Calculated properties

r2SCAN on HSE06 geometries predicts that the (Sr_Zr–Ta_Zr) defect complex in monoclinic ZrO2 (charge 0, spin 1/2, about C1 symmetry, nucleus: Zr with 7 O at 2.04 to 2.31 Å, 3.91 Å from the atom with the most spin) (remark: this charge is never the stable one; the isotropic part lacks core polarization; in a test radical the isotropic part was over 25% off the all-electron value) has an axial hyperfine parameter b of ⁹¹Zr (defined by A∥ = a + 2b) of -3.74 MHz.